HSE06-D3(BJ) on r2SCAN+rVV10 geometries run on one O atom on free-standing graphene with a divacancy whose 4 rim atoms each carry one H (remark: r2SCAN+rVV10 missed the one such barrier measured; partly strain, at r2SCAN+rVV10's lattice constant) finished: TS energy for crossing the sheet (free-atom reference) = -1.09 eV, energy at the penetration saddle point, ½ O2 reference = 1.59 eV, energy at the highest point of the path through the sheet, relative to an adatom on the pristine sheet = 0.51 eV
RPBE-D3(0) on r2SCAN+rVV10 geometries run on one S atom on free-standing monolayer h-BN with a six-atom hole (one ring) whose 6 rim atoms each carry one H (remark: r2SCAN+rVV10 missed the one such barrier measured; bonds of the sheet break open; partly strain, at r2SCAN+rVV10's lattice constant) finished: TS energy for crossing the sheet (free-atom reference) = 0.62 eV, energy at the highest point of the path through the sheet, relative to an adatom on the pristine sheet = 1.34 eV